When Al1 In4 P2 Sb3 (C2) is calculated with PET-MAD-S 1.6 (machine-learned potential), the minimum optical phonon frequency ω_min at the Γ point (imaginary modes negative) is 54.68 cm-1.
We ran DFT (PBEsol) on the Mg-Zn-In compound Mg₄ZnIn₅ (P1̄) and found that its minimum optical phonon frequency ω_min at the Γ point (imaginary modes negative) is 45.44 cm-1.
We ran DFT (PBEsol) on the Pt-Ni compound Pt₃Ni₇ (C2/m) and found that its minimum optical phonon frequency ω_min at the Γ point (imaginary modes negative) is 86.21 cm-1.
When the Zr-Ru-Ni-In compound ZrRuNiIn (F4̄3m) is calculated with MACE-MPA-0 (machine-learned potential), the minimum optical phonon frequency ω_min at the Γ point (imaginary modes negative) is 154.2 cm-1.
When the Mg-Rh-Cu compound Mg₄RhCu (I422) is calculated with DFT (PBEsol), the minimum optical phonon frequency ω_min at the Γ point (imaginary modes negative) is 106.0 cm-1.
We ran MACE-MPA-0 (machine-learned potential) on Hf1 P1 Te1 (Immm) and found that its minimum optical phonon frequency ω_min at the Γ point (imaginary modes negative) is 63.48 cm-1.
When La3RhPt2In3 (P-62m) is calculated with DFT (PBEsol), the minimum optical phonon frequency ω_min at the Γ point (imaginary modes negative) is 69.92 cm-1.
We ran r2SCAN meta-GGA on barium magnesium oxide (BaMgO₂) (Pnma) and found that its minimum optical phonon frequency ω_min at the Γ point (imaginary modes negative) is 30.24 cm-1.
We ran DFT (PBEsol) on the Ti-Ag-Al compound Ti₄AgAl₅ (P4/mmm) and found that its minimum optical phonon frequency ω_min at the Γ point (imaginary modes negative) is 64.80 cm-1.
We ran PET-OMat-S (machine-learned potential) on strontium nickel germanide (SrNiGe₃) (I4mm) and found that its minimum optical phonon frequency ω_min at the Γ point (imaginary modes negative) is 98.31 cm-1.
We ran DFT (PBEsol) on SrOs2O6 (P-31m) and found that its minimum optical phonon frequency ω_min at the Γ point (imaginary modes negative) is 103.4 cm-1.
We ran DFT (PBEsol) on Co4Pt3Pd2Ni (P4/mmm) and found that its minimum optical phonon frequency ω_min at the Γ point (imaginary modes negative) is 51.42 cm-1.
We ran PET-OMat-S (machine-learned potential) on Ge2 Ni3 Si1 Ti3 (P6̄2m) and found that its minimum optical phonon frequency ω_min at the Γ point (imaginary modes negative) is 95.52 cm-1.
We ran DFT (PBEsol) on zirconium titanium arsenide (ZrTiAs₂) (R3m) and found that its minimum optical phonon frequency ω_min at the Γ point (imaginary modes negative) is 171.0 cm-1.
We ran PET-OMat-S (machine-learned potential) on the Nb-Mo-Zn compound Nb₂MoZn (P4/mmm) and found that its minimum optical phonon frequency ω_min at the Γ point (imaginary modes negative) is 125.5 cm-1.
When Si1 Sn2 Sr6 (P6̄2m) is calculated with DFT (PBEsol), the minimum optical phonon frequency ω_min at the Γ point (imaginary modes negative) is 55.42 cm-1.
When hafnium niobium cobalt silicide (HfNbCoSi₂) (C2/m) is calculated with DFT (PBEsol), the minimum optical phonon frequency ω_min at the Γ point (imaginary modes negative) is 106.6 cm-1.
We ran SevenNet-0 (machine-learned potential) on the Sc-Cu-Al compound Sc₃CuAl₂ (P4/mmm) and found that its minimum optical phonon frequency ω_min at the Γ point (imaginary modes negative) is 66.80 cm-1.
When aluminum hafnium zirconium carbide (Al₄HfZr₂C₆) (R3̄m) is calculated with PET-OMAD-S (machine-learned potential), the minimum optical phonon frequency ω_min at the Γ point (imaginary modes negative) is 93.33 cm-1.
We ran DFT (PBEsol) on the Ni-In-Sn compound Ni₄InSn₆ (I4̄2m) and found that its minimum optical phonon frequency ω_min at the Γ point (imaginary modes negative) is 18.43 cm-1.
We ran SevenNet-0 (machine-learned potential) on titanium nickel silicide (TiNiSi) (P6̄2m) and found that its minimum optical phonon frequency ω_min at the Γ point (imaginary modes negative) is 129.0 cm-1.
We ran Stillinger-Weber (force field) on cadmium mercury sulfide (CdHg₂S₃) (Cc) and found that its minimum optical phonon frequency ω_min at the Γ point (imaginary modes negative) is 63.82 cm-1.
We ran DFT (PBEsol) on Pb4 S1 Se3 (C2/m) and found that its minimum optical phonon frequency ω_min at the Γ point (imaginary modes negative) is 43.35 cm-1.
We ran DFT (PBEsol) on Rh2Sn3 (P63/mmc) and found that its minimum optical phonon frequency ω_min at the Γ point (imaginary modes negative) is 63.02 cm-1.